With a collision-limit estimate on r2SCAN-D4//PBE0-D3(BJ), we obtain for the gas-phase reaction Si(nPr)Cl3 → SiCl3 + nPr (remark: not checked against measurements) a log10 of the upper limit to the high-pressure-limit rate constant (s⁻¹) at 200 °C of -18.0, a log10 of the upper limit to the high-pressure-limit rate constant (s⁻¹) at 300 °C of -11.3 and a log10 of the upper limit to the high-pressure-limit rate constant (s⁻¹) at 400 °C of -6.6.
Calculations on the gas-phase reaction MgPhCl → MgCl + Ph with a collision-limit estimate on PBE0-D3(BJ) (remark: not checked against measurements) yield a log10 of the upper limit to the high-pressure-limit rate constant (s⁻¹) at 200 °C of -13.3, a log10 of the upper limit to the high-pressure-limit rate constant (s⁻¹) at 300 °C of -7.8 and a log10 of the upper limit to the high-pressure-limit rate constant (s⁻¹) at 400 °C of -4.0.
Calculations on the gas-phase reaction GaBr3(py) → GaBr3 + pyridine (py: pyridine) with a collision-limit estimate on ωB97M-V//PBE0-D3(BJ) (remark: not checked against measurements) yield a log10 of the upper limit to the high-pressure-limit rate constant (s⁻¹) at 200 °C of 2.9, a log10 of the upper limit to the high-pressure-limit rate constant (s⁻¹) at 300 °C of 5.5 and a log10 of the upper limit to the high-pressure-limit rate constant (s⁻¹) at 400 °C of 7.3.
With a collision-limit estimate on r2SCAN-D4//PBE0-D3(BJ), we obtain for the gas-phase reaction HfI(NMe2)3 → HfI(NMe2)2 + NMe2 (remark: not checked against measurements) a log10 of the upper limit to the high-pressure-limit rate constant (s⁻¹) at 200 °C of -21.5, a log10 of the upper limit to the high-pressure-limit rate constant (s⁻¹) at 300 °C of -14.2 and a log10 of the upper limit to the high-pressure-limit rate constant (s⁻¹) at 400 °C of -9.0.
With a collision-limit estimate on r2SCAN-D4//PBE0-D3(BJ), we obtain for the gas-phase reaction InMe2(dmp) → InMe2 + dmp (dmp: 3-dimethylaminopropyl) (remark: not checked against measurements) a log10 of the upper limit to the high-pressure-limit rate constant (s⁻¹) at 200 °C of -10.6, a log10 of the upper limit to the high-pressure-limit rate constant (s⁻¹) at 300 °C of -5.1 and a log10 of the upper limit to the high-pressure-limit rate constant (s⁻¹) at 400 °C of -1.2.
With a collision-limit estimate on CCSD(T)//PBE0-D3(BJ), we obtain for the gas-phase reaction MoO2(NEtMe)2 → MoO2(NEtMe) + NEtMe (remark: not checked against measurements) a log10 of the upper limit to the high-pressure-limit rate constant (s⁻¹) at 200 °C of -15.7, a log10 of the upper limit to the high-pressure-limit rate constant (s⁻¹) at 300 °C of -9.4 and a log10 of the upper limit to the high-pressure-limit rate constant (s⁻¹) at 400 °C of -5.0.
With a collision-limit estimate on r2SCAN-D4//PBE0-D3(BJ), we obtain for the gas-phase reaction [SrCl2]2 → 2 SrCl2 (remark: not checked against measurements) a log10 of the upper limit to the high-pressure-limit rate constant (s⁻¹) at 200 °C of -7.2, a log10 of the upper limit to the high-pressure-limit rate constant (s⁻¹) at 300 °C of -2.7 and a log10 of the upper limit to the high-pressure-limit rate constant (s⁻¹) at 400 °C of 0.4.
With a collision-limit estimate on ωB97M(2)//PBE0-D3(BJ), we obtain for the gas-phase reaction Hf(MeCp)2Me(OMe) → Hf(MeCp)2Me + OMe (remark: not checked against measurements) a log10 of the upper limit to the high-pressure-limit rate constant (s⁻¹) at 200 °C of -30.3, a log10 of the upper limit to the high-pressure-limit rate constant (s⁻¹) at 300 °C of -21.7 and a log10 of the upper limit to the high-pressure-limit rate constant (s⁻¹) at 400 °C of -15.6.
With a collision-limit estimate on PBE0-D3(BJ), we obtain for the gas-phase reaction Cu(nacnac)(PEt3) → Cu(nacnac) + PEt3 (nacnac: N,N'-dimethyl-2,4-pentanediiminato) (remark: not checked against measurements) a log10 of the upper limit to the high-pressure-limit rate constant (s⁻¹) at 200 °C of 2.1, a log10 of the upper limit to the high-pressure-limit rate constant (s⁻¹) at 300 °C of 5.1 and a log10 of the upper limit to the high-pressure-limit rate constant (s⁻¹) at 400 °C of 7.2.
With a collision-limit estimate on ωB97M(2)//PBE0-D3(BJ), we obtain for the gas-phase reaction Zr(NMe2)3(OtBu) → Zr(NMe2)3 + OtBu (remark: not checked against measurements) a log10 of the upper limit to the high-pressure-limit rate constant (s⁻¹) at 200 °C of -35.8, a log10 of the upper limit to the high-pressure-limit rate constant (s⁻¹) at 300 °C of -26.1 and a log10 of the upper limit to the high-pressure-limit rate constant (s⁻¹) at 400 °C of -19.3.
With a collision-limit estimate on r2SCAN-D4//PBE0-D3(BJ), we obtain for the gas-phase reaction IrH(PF3)4 → IrH(PF3)3 + PF3 (remark: not checked against measurements) a log10 of the upper limit to the high-pressure-limit rate constant (s⁻¹) at 200 °C of 0.9, a log10 of the upper limit to the high-pressure-limit rate constant (s⁻¹) at 300 °C of 4.3 and a log10 of the upper limit to the high-pressure-limit rate constant (s⁻¹) at 400 °C of 6.7.
With a collision-limit estimate on CCSD(T)//PBE0-D3(BJ), we obtain for the gas-phase reaction LaCl2(NH2) → LaCl2 + NH2 (remark: not checked against measurements) a log10 of the upper limit to the high-pressure-limit rate constant (s⁻¹) at 200 °C of -27.7, a log10 of the upper limit to the high-pressure-limit rate constant (s⁻¹) at 300 °C of -19.8 and a log10 of the upper limit to the high-pressure-limit rate constant (s⁻¹) at 400 °C of -14.3.
Calculations on the gas-phase reaction SiI(NMe2)3 → SiI(NMe2)2 + NMe2 with a collision-limit estimate on ωB97M(2)//PBE0-D3(BJ) (remark: not checked against measurements) yield a log10 of the upper limit to the high-pressure-limit rate constant (s⁻¹) at 200 °C of -24.2, a log10 of the upper limit to the high-pressure-limit rate constant (s⁻¹) at 300 °C of -16.4 and a log10 of the upper limit to the high-pressure-limit rate constant (s⁻¹) at 400 °C of -10.9.
Calculations on the gas-phase reaction Ru(PF3)4 → Ru(PF3)3 + PF3 with a collision-limit estimate on PBE0-D3(BJ) (remark: not checked against measurements; a ground state's spin is unsure) yield a log10 of the upper limit to the high-pressure-limit rate constant (s⁻¹) at 200 °C of -1.5, a log10 of the upper limit to the high-pressure-limit rate constant (s⁻¹) at 300 °C of 2.1 and a log10 of the upper limit to the high-pressure-limit rate constant (s⁻¹) at 400 °C of 4.6.
Calculations on the gas-phase reaction WCp(CO)2(NO) → W(CO)2(NO) + Cp with a collision-limit estimate on ωB97M-V//PBE0-D3(BJ) (remark: not checked against measurements) yield a log10 of the upper limit to the high-pressure-limit rate constant (s⁻¹) at 200 °C of -41.6, a log10 of the upper limit to the high-pressure-limit rate constant (s⁻¹) at 300 °C of -30.6 and a log10 of the upper limit to the high-pressure-limit rate constant (s⁻¹) at 400 °C of -23.0.
With a collision-limit estimate on CCSD(T)//PBE0-D3(BJ), we obtain for the gas-phase reaction CoCp(CO)(PH3) → CoCp(CO) + PH3 (remark: not checked against measurements; a large T1 diagnostic) a log10 of the upper limit to the high-pressure-limit rate constant (s⁻¹) at 200 °C of 3.9, a log10 of the upper limit to the high-pressure-limit rate constant (s⁻¹) at 300 °C of 6.4 and a log10 of the upper limit to the high-pressure-limit rate constant (s⁻¹) at 400 °C of 8.2.
Calculations on the gas-phase reaction MoCpH(CO)3 → MoCpH(CO)2 + CO with a collision-limit estimate on PBE0-D3(BJ) (remark: not checked against measurements; a ground state's spin is unsure) yield a log10 of the upper limit to the high-pressure-limit rate constant (s⁻¹) at 200 °C of -7.7, a log10 of the upper limit to the high-pressure-limit rate constant (s⁻¹) at 300 °C of -3.3 and a log10 of the upper limit to the high-pressure-limit rate constant (s⁻¹) at 400 °C of -0.2.
With a collision-limit estimate on r2SCAN-D4//PBE0-D3(BJ), we obtain for the gas-phase reaction SbCl2 → SbCl + Cl (remark: not checked against measurements) a log10 of the upper limit to the high-pressure-limit rate constant (s⁻¹) at 200 °C of -20.0, a log10 of the upper limit to the high-pressure-limit rate constant (s⁻¹) at 300 °C of -13.8 and a log10 of the upper limit to the high-pressure-limit rate constant (s⁻¹) at 400 °C of -9.4.
With a collision-limit estimate on PBE0-D3(BJ), we obtain for the gas-phase reaction MgCp(SMe) → MgCp + SMe (remark: not checked against measurements) a log10 of the upper limit to the high-pressure-limit rate constant (s⁻¹) at 200 °C of -16.5, a log10 of the upper limit to the high-pressure-limit rate constant (s⁻¹) at 300 °C of -10.6 and a log10 of the upper limit to the high-pressure-limit rate constant (s⁻¹) at 400 °C of -6.4.
With a collision-limit estimate on CCSD(T)//PBE0-D3(BJ), we obtain for the gas-phase reaction BiMe2(NEtMe) → BiMe2 + NEtMe (remark: not checked against measurements) a log10 of the upper limit to the high-pressure-limit rate constant (s⁻¹) at 200 °C of -0.7, a log10 of the upper limit to the high-pressure-limit rate constant (s⁻¹) at 300 °C of 2.8 and a log10 of the upper limit to the high-pressure-limit rate constant (s⁻¹) at 400 °C of 5.3.
Calculations on the gas-phase reaction PMe2(NHMe) → PMe2 + NHMe with a collision-limit estimate on ωB97M(2)//PBE0-D3(BJ) (remark: not checked against measurements) yield a log10 of the upper limit to the high-pressure-limit rate constant (s⁻¹) at 200 °C of -16.3, a log10 of the upper limit to the high-pressure-limit rate constant (s⁻¹) at 300 °C of -10.2 and a log10 of the upper limit to the high-pressure-limit rate constant (s⁻¹) at 400 °C of -5.9.
With a collision-limit estimate on ωB97M(2)//PBE0-D3(BJ), we obtain for the gas-phase reaction TaCl4(OAc) → TaCl4 + OAc (remark: not checked against measurements) a log10 of the upper limit to the high-pressure-limit rate constant (s⁻¹) at 200 °C of -26.8, a log10 of the upper limit to the high-pressure-limit rate constant (s⁻¹) at 300 °C of -18.6 and a log10 of the upper limit to the high-pressure-limit rate constant (s⁻¹) at 400 °C of -12.9.
Calculations on the gas-phase reaction Cu(nacnac)(OH2) → Cu(nacnac) + H2O (nacnac: N,N'-dimethyl-2,4-pentanediiminato) with a collision-limit estimate on PBE0-D3(BJ) (remark: not checked against measurements) yield a log10 of the upper limit to the high-pressure-limit rate constant (s⁻¹) at 200 °C of 12.9.
With a collision-limit estimate on r2SCAN-D4//PBE0-D3(BJ), we obtain for the gas-phase reaction BiMe2Ph → BiMe2 + Ph (remark: not checked against measurements) a log10 of the upper limit to the high-pressure-limit rate constant (s⁻¹) at 200 °C of -6.5, a log10 of the upper limit to the high-pressure-limit rate constant (s⁻¹) at 300 °C of -2.1 and a log10 of the upper limit to the high-pressure-limit rate constant (s⁻¹) at 400 °C of 1.0.
Calculations on the gas-phase reaction SnH2Cl2 → SnH2Cl + Cl with a collision-limit estimate on ωB97M(2)//PBE0-D3(BJ) (remark: not checked against measurements) yield a log10 of the upper limit to the high-pressure-limit rate constant (s⁻¹) at 200 °C of -25.2, a log10 of the upper limit to the high-pressure-limit rate constant (s⁻¹) at 300 °C of -17.8 and a log10 of the upper limit to the high-pressure-limit rate constant (s⁻¹) at 400 °C of -12.7.
Calculations on the gas-phase reaction AlHEt2 → AlHEt + Et with a collision-limit estimate on ωB97M(2)//PBE0-D3(BJ) (remark: not checked against measurements) yield a log10 of the upper limit to the high-pressure-limit rate constant (s⁻¹) at 200 °C of -16.3, a log10 of the upper limit to the high-pressure-limit rate constant (s⁻¹) at 300 °C of -10.0 and a log10 of the upper limit to the high-pressure-limit rate constant (s⁻¹) at 400 °C of -5.5.
With a collision-limit estimate on ωB97M(2)//PBE0-D3(BJ), we obtain for the gas-phase reaction [ZnHI]2 → 2 ZnHI (remark: not checked against measurements) a log10 of the upper limit to the high-pressure-limit rate constant (s⁻¹) at 200 °C of 9.7, a log10 of the upper limit to the high-pressure-limit rate constant (s⁻¹) at 300 °C of 10.9 and a log10 of the upper limit to the high-pressure-limit rate constant (s⁻¹) at 400 °C of 11.7.
With a collision-limit estimate on PBE0-D3(BJ), we obtain for the gas-phase reaction GaCl(OiPr)2 → GaCl(OiPr) + OiPr (remark: not checked against measurements) a log10 of the upper limit to the high-pressure-limit rate constant (s⁻¹) at 200 °C of -18.5, a log10 of the upper limit to the high-pressure-limit rate constant (s⁻¹) at 300 °C of -11.7 and a log10 of the upper limit to the high-pressure-limit rate constant (s⁻¹) at 400 °C of -7.0.
Calculations on the gas-phase reaction GeMe2(NH2)2 → GeMe2(NH2) + NH2 with a collision-limit estimate on CCSD(T)//PBE0-D3(BJ) (remark: not checked against measurements) yield a log10 of the upper limit to the high-pressure-limit rate constant (s⁻¹) at 200 °C of -21.9, a log10 of the upper limit to the high-pressure-limit rate constant (s⁻¹) at 300 °C of -14.9 and a log10 of the upper limit to the high-pressure-limit rate constant (s⁻¹) at 400 °C of -9.9.
With a collision-limit estimate on ωB97M(2)//PBE0-D3(BJ), we obtain for the gas-phase reaction Si(allyl)F3 → SiF3 + allyl (remark: not checked against measurements) a log10 of the upper limit to the high-pressure-limit rate constant (s⁻¹) at 200 °C of -20.6, a log10 of the upper limit to the high-pressure-limit rate constant (s⁻¹) at 300 °C of -13.7 and a log10 of the upper limit to the high-pressure-limit rate constant (s⁻¹) at 400 °C of -8.9.
With a collision-limit estimate on PBE0-D3(BJ), we obtain for the gas-phase reaction Zn(acac)2(NMe3) → Zn(acac)2 + NMe3 (acac: acetylacetonato) (remark: not checked against measurements) a log10 of the upper limit to the high-pressure-limit rate constant (s⁻¹) at 200 °C of 12.8.
With a collision-limit estimate on r2SCAN-D4//PBE0-D3(BJ), we obtain for the gas-phase reaction La(dmp)3 → La(dmp)2 + dmp (dmp: 3-dimethylaminopropyl) (remark: not checked against measurements; the functionals disagree widely) a log10 of the upper limit to the high-pressure-limit rate constant (s⁻¹) at 200 °C of -9.8, a log10 of the upper limit to the high-pressure-limit rate constant (s⁻¹) at 300 °C of -4.2 and a log10 of the upper limit to the high-pressure-limit rate constant (s⁻¹) at 400 °C of -0.4.